- Ba5Rh14B10(113) (Fmmm): r2SCAN workfunction 2.73 eV